crystal & theory & net dipole moment [D] \\
\hline
gaseous Si(CH3)2(OH)2 & ωB97X-D3(BJ) & 0.25 \\